| crystal | symmetry | method | result |
|---|---|---|---|
| Y3Pd2Cu | P21/m | r2SCAN meta-GGA | mean Bader charge (Y) 1.60 e; mean Bader charge (Pd) -1.76 e; mean Bader charge (Cu) -1.28 e |
| orthorhombic CaHfO3 | Pnma | r2SCAN meta-GGA | electrons per atom (filled shells, Hf 5d) 1.8; band centre from the valence band top (filled shells, Hf 5d) -2.71 eV; electrons per atom (filled shells, O 2p) 5.1; band centre from the valence band top (filled shells, O 2p) -1.64 eV |
| UCsCl₆ | #166 | r²SCAN+U | electron density of states mass 13 m_e; effective density of conduction states at 300 K 1.2e+21 per cm³; distance to the next conduction band of its spin 0.00 eV; hole density of states mass 26 m_e; effective density of valence states at 300 K 3.4e+21 per cm³; distance to the next valence band of its spin 0.17 eV |
| ZrLi₂N₂ | #164 | HSE06 hybrid DFT | computed band gap 2.77 eV |
| In₄CuEu | #63 | r2SCAN meta-GGA | states at the Fermi level 0.34 per eV per atom |
| InRb₄AsCl₁₂ | #123 | r²SCAN + SOC | valence spin splitting 0.00 meV; valence spin splitting coefficient α 0.00 eV Å; conduction spin splitting 0.00 meV; conduction spin splitting coefficient α 0.00 eV Å |
| ScLiOS | #14 | r2SCAN meta-GGA | field gradient Vzz (Li) 0.22 ×10²¹ V/m²; field gradient's asymmetry (Li) 0.95; quadrupole coupling size (Li) 0.212 MHz; highest NQR line (Li) 0.121 MHz; field gradient Vzz (Sc) -5.04 ×10²¹ V/m²; field gradient's asymmetry (Sc) 0.75 |
| TiK₃F₈ | #63 | r2SCAN meta-GGA | nearest neighbours (Ti–F) 1.87 Å; nearest neighbours (F–F) 1.94 Å; nearest neighbours (K–F) 2.58 Å |
| La3IrAg | P-1 | r2SCAN meta-GGA | plasma frequency 2.40 eV; rms Fermi velocity 2.73 ×10⁵ m/s; resistivity times mean free path 25.0 ×10⁻¹⁶ Ω m²; lowest plasma frequency 2.25 eV; highest plasma frequency 2.57 eV; resistivity times mean free path along best axis 22.4 ×10⁻¹⁶ Ω m² |
| Bi₂Sn₃In₂ | #58 | r²SCAN+rVV10 | states at the Fermi level 0.44 per eV per atom |
| CrLiCl₄ | #74 | r²SCAN+U | electron effective mass 2.30 m_e |
| GaCaSb | #63 | r²SCAN+rVV10 | permittivity at 633 nm (ε1) 19; permittivity at 633 nm (ε2) 7.4 |
| RhRu₃Hf₄ | #139 | r2SCAN meta-GGA | absorption of a small sphere in water (400 to 700 nm) 12 μm²/μm³; absorption of a small sphere in water (700 to 1350 nm) 6.5 μm²/μm³ |
| Cr2Pt9Sb | P4/mmm | r2SCAN meta-GGA | magnetisation 0.41 T; spin polarisation at Fermi level 46 % |
| PtTa₃N | #11 | r2SCAN meta-GGA | reflectance (450 nm) 51 %; reflectance (550 nm) 49 %; reflectance (633 nm) 51 %; reflectance (650 nm) 52 % |
| α-VTeO₄ | - | r²SCAN+U+rVV10 | magnetisation 0.15 T |
| CoIr | Pnma | r2SCAN meta-GGA | magnetisation 0.96 T; spin polarisation at Fermi level 2 % |
| Li₆NiFeC₂O₁₄P₂ | #6 | r²SCAN+U | magnetic moment 0.00 μB/atom |
| Sn₂IrLa | #63 | r2SCAN meta-GGA | volume 23.8 Å³/atom |
| YBaCl₅ | #15 | r²SCAN+rVV10 | electron density of states mass 3.6 m_e; effective density of conduction states at 300 K 1.7e+20 per cm³; distance to the next conduction band 0.09 eV; hole mass 5.6 m_e; hole density of states mass 10 m_e; effective density of valence states at 300 K 8.2e+20 per cm³ |
| SnF3 | P42/mcm | r²SCAN shifted to the HSE06 gap | refractive index at long wavelengths 1.69; electronic permittivity 2.86; refractive index at 589 nm 1.73; birefringence at long wavelengths 0.015; birefringence at 589 nm 0.015; Abbe number 25 |
| KBi2CuS4 | Cmc21 | r2SCAN meta-GGA | elastic constant (C11) 98.1 GPa; elastic constant (C12) 24.6 GPa; elastic constant (C13) 12.7 GPa; elastic constant (C22) 48.4 GPa; elastic constant (C23) 14.7 GPa; elastic constant (C33) 40.3 GPa |
| PdNa₂IBr₆ | #1 | r²SCAN+rVV10 shifted to the HSE06 gap | refractive index at long wavelengths 2.40; electronic permittivity 5.78; refractive index at 589 nm 2.79; birefringence at long wavelengths 0.486; birefringence at 589 nm 0.770; onset of direct absorption at 1 per μm 1.50 eV |
| Al₂Co₄TiSc | #123 | r2SCAN meta-GGA | plasma frequency 3.88 eV; rms Fermi velocity 5.56 ×10⁵ m/s; resistivity times mean free path 18.9 ×10⁻¹⁶ Ω m²; lowest plasma frequency 3.38 eV; highest plasma frequency 4.73 eV; resistivity times mean free path along best axis 12.9 ×10⁻¹⁶ Ω m² |
| RhSe₆Cl₃ | #167 | r²SCAN+rVV10 | hole mass (in the ab plane) 1.8 m_e; hole mass (along c) 1.6 m_e |
| RuBaPoO₆ | #149 | r2SCAN meta-GGA | hole mass (in the ab plane) 1.5 m_e |
| Zn₈PdTi₂ | #12 | r2SCAN meta-GGA | elastic constant (C11) 174 GPa; elastic constant (C12) 96.0 GPa; elastic constant (C13) 58.1 GPa; elastic constant (C22) 159 GPa; elastic constant (C23) 87.7 GPa; elastic constant (C33) 203 GPa |
| K₂F₃ | #74 | r²SCAN shifted to the HSE06 gap | refractive index at 589 nm (along a) 1.34; refractive index at 589 nm (along b) 1.36; refractive index at 589 nm (along c) 1.59 |
| BiEuSr₂Na₃Sb₂ | #38 | r²SCAN+rVV10 | sizes of spin moments (with spin-orbit coupling, Eu) 6.93 μB; net spin moment (with spin-orbit coupling) 6.98 μB per formula unit |
| BiAgSr₃O₆ | #167 | r2SCAN meta-GGA | distance to the next valence band 0.00 eV |
| Al₂Na₃As₃ | #63 | r2SCAN meta-GGA | energy above hull 0.0 meV/atom; cohesive energy 3.03 eV/atom; density 3.09 g/cm³ |
| In₂Y | #74 | r2SCAN meta-GGA | interband ε2 (0.5 eV) 50; interband ε2 (0.75 eV) 37; interband ε2 (1 eV) 29; interband ε2 (1.25 eV) 22; interband ε2 (1.5 eV) 20; interband ε2 (2 eV) 24 |